Ag2AuSn (space group Fm-3m)
functional: DFT-PBEsol
V/N: 18.5 Å³/atom